Computed values

Task: estimate the transition-state theory on r²SCAN+rVV10 result for the reaction Si-O + HCl → Si-Cl + H-O of one molecule with one Si-O bond in borosilicate glass (BSG) with 4 B atoms per 15 Si atoms (Si30B8O72 cell) (for one representative 1.61 Å Si–O bond, attacked Si coordinated by 4 O, leaving O by 2 Si, Si–O–Si angle 144°) (remark: not checked against measurements; the glass is a bond-switching model; rough, as the saddle's unstable mode wasn't resolved; no tunnelling or back reaction).
Answer: pre-exponential factor including the ZPE term at 900 °C (log10 of the value in s⁻¹) 11.2

Task: estimate the transition-state theory on r²SCAN+rVV10 result for the reaction Ge-O + CH3OH → Ge-OCH3 + H-O of one molecule with one Ge-O bond in GeO2 glass (for one representative 1.76 Å Ge–O bond, attacked Ge coordinated by 4 O, leaving O by 2 Ge, Ge–O–Ge angle 126°) (remark: not checked against measurements; a learned potential made the glass; the attacked bond doesn't fully break; no tunnelling or back reaction).
Answer: pre-exponential factor including the ZPE term at 900 °C (log10 of the value in s⁻¹) 13.5

Task: estimate the transition-state theory on r²SCAN+rVV10 result for the reaction Si-O + CH3OH → Si-OCH3 + H-O of one molecule with one Si-O bond in organosilicate glass (SiCOH) with CH3/Si = 1/3 (Si30C10O55H30 model) (for one 1.63 Å Si–O bond chosen for its low-energy transition state, attacked Si coordinated by 4 O, leaving O by 2 Si, Si–O–Si angle 126°) (remark: not checked against measurements; the glass is a bond-switching model; no tunnelling or back reaction).
Answer: pre-exponential factor including the ZPE term at 900 °C (log10 of the value in s⁻¹) 11.5

Task: estimate the transition-state theory on r²SCAN+rVV10 result for the reaction Hf-N + H2 → Hf-H + H-N of one molecule with one Hf-N bond in Hf2Si2O5N2 glass (attack at the Hf of one HfO5N3 unit, 2.41 Å bond taken as typical, leaving N attached to 2 Si and 2 Hf at 90°, 97° and 129° to this bond) (remark: not checked against measurements; a learned potential made the glass; other bonds change too; rough, as the saddle's unstable mode wasn't resolved; the attacked bond doesn't fully break; the product is barely a minimum; no tunnelling or back reaction).
Answer: pre-exponential factor including the ZPE term at 25 °C (log10 of the value in s⁻¹) 12.6, pre-exponential factor including the ZPE term at 400 °C (log10 of the value in s⁻¹) 12.4 and pre-exponential factor including the ZPE term at 900 °C (log10 of the value in s⁻¹) 12.2